DFT results

Crystal, Space group, System, Functional, Remark, Result
Zn5S4Se, Imm2, -, TPSS, -, directionally averaged hole effective mass (harmonic mean) 0.395 m₀
TiMo6Al, Pm-3, "ε_[111] = -1.5%, uniaxial", PET-OMat-S (machine-learned potential), -, average volume per atom 15.6 Å³ per atom
Mg2CdZnO4, C2/m, "(100) biaxial strain, ε_∥ = +2%, ε_⊥ = 0", GGA-PBEsol, -, calculated E_g (direct) 1.128 eV
WIrO4, Cmmm, "ε_[010] = -0.8%, uniaxial", LDA, -, density of states N(E) averaged over approximately E_F ± 0.2 eV 0.273 states/eV per atom; elastic strain energy 1.198 meV atom⁻¹; uniaxial stress σ (positive in tension) -3.416 GPa
gamma-TiH, P4_2/mmc, (001)-plane biaxial strain: +1.2%, WC, -, density of states N(E) averaged over approximately E_F ± 0.2 eV 0.573 states/eV per atom; Fermi velocity averaged over the Fermi surface 2.480 10⁵ m/s; elastic strain energy 1.667 meV atom⁻¹; mean in-plane stress (negative in compression) 1.971 GPa
MoCo2, Fd-3m, -, GGA-PBEsol, -, average volume per atom 11.7 Å³ per atom
TiPtAl2, Pmn21, -, PET-OMat-S (machine-learned potential), -, Hill shear modulus 42.37 GPa; VRH-averaged elastic modulus E 114.9 GPa
HfZrTi2Se8, Cmm2, -, SevenNet-0+D3(BJ) (machine-learned potential), -, average volume per atom 24.1 Å³ per atom
YPSe2Te2, P-6m2, -, PBE+D3(BJ), -, E_form -0.48 eV/atom
Co3PdGeSi3, R3, "[0001] axis strained by -3.6%, remaining dimensions unchanged", MACE-MPA-0 (machine-learned potential), -, elastic strain energy 18.31 meV atom⁻¹; uniaxial stress σ (positive in tension) -14.57 GPa
BiSbTe3, -, sheet, GGA-PBE, without LO-TO splitting, highest-frequency Γ mode without LO–TO splitting 165 cm⁻¹
Sr2TiNbO6, P4/mmm, -, MACE-MPA-0 (machine-learned potential), -, Hill shear modulus 90.17 GPa; VRH-averaged elastic modulus E 230.5 GPa; C11 331.1 GPa; C12 92.76 GPa; C13 97.53 GPa; C33 318.7 GPa